Calculated properties

BaGe7P12 [R-3] / r²SCAN+rVV10 / r2SCAN full-QHA average linear CTE at 300 K 8.6 ppm/°C / r²SCAN fraction of the positive part of CTE(300 K) compensated by modes with γi < 0 0.00 % / maximum coefficient of linear thermal expansion in any direction at 300 K (r2SCAN) 8.6 ppm/°C / lowest principal thermal expansivity at 300 K from r²SCAN 7.8 ppm/°C / linear CTE along the least expanding axis at 300 K calculated with r2SCAN including van der Waals interactions 7.8 ppm/°C
Sc5SbSe4 [#12] / DFT-r2SCAN / magnetic moment 0.00 μB/atom
MgSb2O6 [#136], temperature: 300, grain: 100 / Boltzmann equation in PET-MAD, on a structure that the potential relaxed and DFT didn't / ratio of coherences' conductivity κC to total lattice thermal conductivity at 300 K (Boltzmann equation, machine-learned force field) 1.00 % / τ_4ph⁻¹/τ_tot⁻¹ for heat-carrying phonons at T = 300 K (machine-learned potential, Boltzmann equation) 3.0 % / phonon mean free path at 50% cumulative lattice thermal conductivity at 300 K (BTE, machine-learning potential) 93.7 nm / κph(300 K) along a from Boltzmann transport with a machine-learned force field 26.25 W/m-K / lattice contribution to the thermal conductivity along b at 300 K (Boltzmann transport, ML interatomic potential) 26.25 W/m-K / c-axis κ_lat at 300 K from Boltzmann transport with a machine-learned force field 30.02 W/m-K
TaSb3O7(011) surface [#1] / r²SCAN+rVV10 / surface formation energy 0.45 J/m2
Mn12Fe17 [I-43m] / r²SCAN+DMFT at 600 K with a fixed double counting / relative change in ρ at one-tenth of the assumed scattering rate 4 % / DMFT power factor in the paramagnetic state at 600 K 1.0 μW/(cm K²) / electronic thermal conductivity κe in the paramagnetic state at 600 K from DMFT 13.8 W/m-K
Mn3Fe2SiC [Cmcm] / DFT-r2SCAN / site magnetic moment (max.) 3.33 μ_B / magnetization 0.00 T / modulus of the electron spin polarization P(EF) 0.00 % / magnetic energy difference ΔE = E_other − EFM (lowest-energy other order) -68 meV per magnetic atom
Bi3V16O32 [#1] / r²SCAN+U with the gap of HSE06, with independent particles / Im(ñ) of the film at 365 nm 0.59 / Re(ñ) of the film at 365 nm 2.15
V-phase Nb4Ni4Si7 / r²SCAN, at 300 K with vibrations / vibrationally corrected r²SCAN volume at 300 K 13.20 Å3/atom